We ran HSE06 on a carbon atom occupying a fluorine lattice site in α-aluminum trifluoride [No. 167] and found that its nearest-neighbour C–F distance, charge state +5 is 1.28 Å and its C off-site displacement, q = +5 is 1.29 Å.